DFT results

Q: What does HSE06 give for the La_Zr–Mg_Zr pair in monoclinic ZrO2 (space group No. 14) (remark: the host may rearrange around La_Zr–Mg_Zr(-1))?
A: The (−/3−) thermodynamic transition level above the valence band edge is 1.84 eV and the (−/3−) thermodynamic transition level below the conduction band edge is 3.36 eV.